DFT results

Within PBE, K3B2Ta2NbO12 in Amm2, No. 38 (remark: doubtful) is found to have a mh* (harmonic average over directions) of 2.991 m_e.